r²SCAN on HSE06 geometries gives a substitutional Ge atom paired with a substitutional Te atom in diamond cubic Si (charge +1, spin 1/2, about C3v symmetry, nucleus: Si with 4 Si at 2.35 to 2.36 Å, 3.61 Å from the atom with the most spin, mean of 3 alike) (remark: probably depends on the cell's size; sensitive to the k-mesh; the isotropic part lacks core polarization) a ²⁹Si Fermi contact term of -5.35 MHz and an anisotropic part b of the silicon-29 hyperfine interaction (where A∥ = a + 2b) of 0.28 MHz.

r²SCAN on HSE06 geometries predicts that a Be substitutional on C in 4H-SiC (P6₃mc, no. 186) (4H polytype, charge +3, spin 1/2, on the quasi-cubic site of C, about C1 symmetry, nucleus: Si with 3 C at 1.82 to 1.89 Å and 1 Be at 2.24 Å, 3.4 Å from the atom with the most spin) (remark: the isotropic part lacks core polarization) has a ²⁹Si Fermi contact term of -125 MHz and an anisotropic part b of the silicon-29 hyperfine interaction (where A∥ = a + 2b) of -25.4 MHz.

DD-PBE0 on HSE06 geometries predicts that a Hg substitutional on Si in β-Si₃N₄ (charge -1, spin 1/2, about Cs symmetry, nucleus: Si with 4 N at 1.68 to 1.74 Å, 1.68 Å from the atom with the most spin) (remark: the isotropic part lacks core polarization) has a ²⁹Si Fermi contact term of 18.2 MHz and an anisotropic part b of the silicon-29 hyperfine interaction (where A∥ = a + 2b) of -1.71 MHz.